Simulation summary

| Crystal | Symmetry | System | Theory | Result |
|---|---|---|---|---|
| TlMnF3 | Pm-3m | -1% uniaxial strain along [001] | mBJ | effective mass of electrons 0.52 m₀ |
| rhombohedral CuSnO3 | R-3, No. 148 | - | DFT-r2SCAN | total magnetic moment per atom 0.20 Bohr magnetons per atom |
| trigonal V2Ni12Si7 | P-3, No. 147 | - | DFT-r2SCAN | density of states within about 0.4 eV of the Fermi energy 0.493 states/eV per atom; spin polarisation of the electronic states near the Fermi level -5.31 %; highest spin magnetic moment among all atomic sites 2.169 μB |
| cubic ordered Sn0.5Si0.5O2 | F-43m, No. 216 | - | HSE12s | calculated band gap E_g 5.38 eV |